First-principles data

- CuCNTe [R3m]: DFT (r2SCAN) elastic constant C13 21.45 GPa, elastic constant C33 156.8 GPa, elastic constant C44 7.12 GPa, Hill-averaged Poisson ratio 0.341, aggregate compressional wave velocity VP 3.897 km/s, isotropic aggregate VS 1.912 km/s
- intermetallic W₂MoNi [P4/mmm]: DFT (PBEsol) elastic constant C13 257.4 GPa, elastic constant C33 326.2 GPa, elastic constant C44 151.2 GPa, free-carrier plasma energy averaged over all directions 7.227 eV, intraband plasma frequency ωp (E ∥ ab) 7.290 eV, ħω_p,c 7.098 eV
- GePb₂Te₃ [P3̄m1]: DFT (PBEsol) elastic constant C13 36.37 GPa, elastic constant C33 74.97 GPa, elastic constant C44 51.35 GPa, Hill-averaged Poisson ratio 0.227, aggregate compressional wave velocity VP 3.404 km/s, isotropic aggregate VS 2.023 km/s
- CdSiAs2 [P-4m2]: vdW-DF2 elastic constant C13 32.74 GPa, elastic constant C33 73.58 GPa, elastic constant C44 26.13 GPa, Hill-averaged Poisson ratio 0.321, aggregate compressional wave velocity VP 3.914 km/s, isotropic aggregate VS 2.011 km/s
- CsIrSe₂ (cesium iridium selenide) [P6₃/mmc]: optB88-vdW elastic constant C13 34.65 GPa, elastic constant C33 76.93 GPa, elastic constant C44 28.77 GPa, Hill-averaged Poisson ratio 0.272, aggregate compressional wave velocity VP 3.631 km/s, isotropic aggregate VS 2.032 km/s
- intermetallic NbRh₂Pd [P4/mmm]: hybrid DFT (HSE06) elastic constant C13 200.7 GPa, elastic constant C33 395.9 GPa, elastic constant C44 159.6 GPa, Hill-averaged Poisson ratio 0.290, aggregate compressional wave velocity VP 6.123 km/s, isotropic aggregate VS 3.330 km/s
- intermetallic AgCu₂Pt [P6̄m2]: DFT (r2SCAN) elastic constant C13 104.3 GPa, elastic constant C33 257.2 GPa, elastic constant C44 38.92 GPa, Hill-averaged Poisson ratio 0.346, aggregate compressional wave velocity VP 4.342 km/s, isotropic aggregate VS 2.105 km/s
- Al₂CS [P4̄m2]: DFT (PBEsol) elastic constant C13 82.51 GPa, elastic constant C33 188.4 GPa, elastic constant C44 82.37 GPa, Hill-averaged Poisson ratio 0.263, aggregate compressional wave velocity VP 8.778 km/s, isotropic aggregate VS 4.978 km/s
- CsKSe [P42/mmc]: DFT (PBEsol) elastic constant C13 9.57 GPa, elastic constant C33 25.73 GPa, elastic constant C44 3.32 GPa, Hill-averaged Poisson ratio 0.347, aggregate compressional wave velocity VP 2.612 km/s, isotropic aggregate VS 1.263 km/s
- PbGe2Si3N8 [R-3m]: DFT-LDA elastic constant C13 80.67 GPa, elastic constant C33 520.2 GPa, elastic constant C44 171.3 GPa, Hill-averaged Poisson ratio 0.190, aggregate compressional wave velocity VP 8.448 km/s, isotropic aggregate VS 5.227 km/s
- intermetallic La₂NiAg [R3m]: DFT (PBEsol) elastic constant C13 45.56 GPa, elastic constant C33 74.47 GPa, elastic constant C44 20.77 GPa, Hill-averaged Poisson ratio 0.408, aggregate compressional wave velocity VP 3.089 km/s, isotropic aggregate VS 1.216 km/s
- Ca₄MgTe₅ (calcium magnesium telluride) [R3̄m]: DFT (PBEsol) elastic constant C13 28.84 GPa, elastic constant C33 69.97 GPa, elastic constant C44 31.44 GPa, Hill-averaged Poisson ratio 0.249, aggregate compressional wave velocity VP 4.091 km/s, isotropic aggregate VS 2.365 km/s